DFT results

According to hybrid DFT (HSE06), Fr2AuAs (Cmcm, #63) has a calculated minimum vertical gap between the valence and conduction bands of 1.29 eV, a calculated Eg (with SOC) of 1.25 eV and a calculated smallest direct gap including spin–orbit coupling (SOC) of 1.28 eV.

According to DFT (r2SCAN), EuZr4(PO4)6 (R-3) has a mean atomic volume of 14.8 Å3/atom.

At the r2SCAN + spin-orbit coupling level, BiBeF5 (C2/c) shows a r2SCAN band gap with spin-orbit coupling of 3.91 eV.

At the DFT (r2SCAN) level, CrRh4Pt4 (I4/mmm) (remark: metallic, and in good metals electrons carry most of the heat) shows a bulk/shear modulus ratio of 1.97, a longitudinal wave velocity of 5.11 km s⁻¹, a transverse speed of sound of 2.81 km s⁻¹, a mean sound velocity vm of 3.13 km s⁻¹, a Debye temperature of 384 K and a minimum lattice thermal conductivity of 1.0 W/m-K.

At the r2SCAN+U level, lanthanum orthoferrite (Imma, #74) shows a mean Bader basin volume V_Bader of La of 17.6 Å³, a mean Bader basin volume V_Bader of Fe of 7.2 Å³ and a mean Bader basin volume V_Bader of O of 12.0 Å³.

According to DFT (r2SCAN), La3NiRh2InSn2 (Amm2) has a Sn-5s N(EF) per eV per Sn atom of 0.029 and a Sn-5p N(EF) per eV per Sn atom of 0.52.

At the DFT (r2SCAN) level, PtCu3Au4 (C2/m, #12) shows a mean Bader basin volume V_Bader of Pt of 17.9 Å³, a mean Bader basin volume V_Bader of Cu of 11.7 Å³ and a mean Bader basin volume V_Bader of Au of 17.2 Å³.

According to r2SCAN+rVV10, Na2MnZr2Te6 (C2/m, #12) has a splitting between the top valence band and the next same-spin band of 0.00 eV.